Simulation summary

monolayer α-In₂Se₃-type AlInSe₃ whose planes run Se, Al, Se, In, Se from the bottom, AbBaC-stacked and polar, not strained to the reference, which is the polar form with its tetrahedral metal below
functional: r2SCAN+rVV10
remark: not checked against measurements
total energy minus that of the polar structure: -3.58 meV per 5-atom cell

monolayer α-In₂Se₃-type Al₂Se₂Te whose planes run Se, Al, Te, Al, Se from the bottom, in a form with sixfold metals and the middle anion off-centre, on the polar form's lattice
functional: r2SCAN+rVV10
remark: not checked against measurements; the gap closes away from the polar form, so it's sensitive to the k-mesh
total energy minus that of the polar structure: 18.79 meV per 5-atom cell

AlInSSe₂ monolayer of the α-In₂Se₃ structure type, stacked Se-Al-S-In-Se upward from the bottom, vs. polar structure (tetrahedral metal below), AbCaB phase with octahedral metals and centred middle anion, lattice fixed to that of the polar structure
functional: LDA
remark: not checked against measurements
total energy minus that of the polar structure: 343.97 meV per 5-atom cell

an α-In2Se3-type monolayer of Al2S2Se (S-Al-Se-Al-S from the bottom), in a form that is polar, but stacked as AbBaC, on its own relaxed lattice
functional: r2SCAN
remark: not checked against measurements
total energy minus that of the polar structure: -9.69 meV per 5-atom cell

α-In₂Se₃-type In₂Se₂Te monolayer ordered Se-In-Se-In-Te upward, AbBaC-stacked and polar, not strained to the reference, which is the polar form with its tetrahedral metal below
functional: r2SCAN
remark: not checked against measurements
total energy minus that of the polar structure: 7.11 meV per 5-atom cell

α-In₂Se₃-type Ga₂Se₂Te monolayer ordered Se-Ga-Se-Ga-Te upward, AbBaC-stacked polar form on the polar form's lattice, the polar form being the one with its fourfold metal below
functional: PBEsol
remark: not checked against measurements; rough, as the gap is nearly or fully closed; the gap closes away from the polar form, so it's sensitive to the k-mesh
total energy minus that of the polar structure: 16.76 meV per 5-atom cell

an α-In2Se3-type monolayer of In2Se3, at +1% biaxial strain, in a form with sixfold metals and the middle anion off-centre, on the polar form's lattice
functional: r2SCAN
remark: not checked against measurements
total energy minus that of the polar structure: 79.74 meV per 5-atom cell

AlInS₂Se monolayer of the α-In₂Se₃ structure type, stacked S-Al-Se-In-S upward from the bottom, the polar form is the one with its fourfold metal below, in a form with sixfold metals and the middle anion off-centre, on the polar form's lattice
functional: PBEsol
remark: not checked against measurements
total energy minus that of the polar structure: -62.44 meV per 5-atom cell

monolayer In₂O₃ in the α-In₂Se₃ structure, in a form with sixfold metals and the middle anion centred (AbCaB), on its own relaxed lattice
functional: PBEsol
remark: not checked against measurements
total energy minus that of the polar structure: -322.66 meV per 5-atom cell

AlGaSeTe₂ monolayer of the α-In₂Se₃ structure type, stacked Te-Al-Se-Ga-Te upward from the bottom, reference: polar form with bottom tetrahedral metal, reversed-polarization form at its own equilibrium lattice constant
functional: LDA
remark: not checked against measurements; the gap closes away from the polar form, so it's sensitive to the k-mesh; the polar form is unstable
total energy minus that of the polar structure: -386.98 meV per 5-atom cell

1L Al₂SeTe₂ (α-In₂Se₃ prototype, bottom→top Se-Al-Te-Al-Te), relative to the polar form with its fourfold metal at the bottom, AbCaB form (both metals sixfold, middle anion centred), own relaxed lattice
functional: r2SCAN+rVV10
remark: not checked against measurements
total energy minus that of the polar structure: 183.99 meV per 5-atom cell

an α-In2Se3-type monolayer of Ga2S2Se (S-Ga-Se-Ga-S from the bottom), in a form with sixfold metals and the middle anion centred (AbCaB), on its own relaxed lattice
functional: r2SCAN
remark: not checked against measurements
total energy minus that of the polar structure: 329.10 meV per 5-atom cell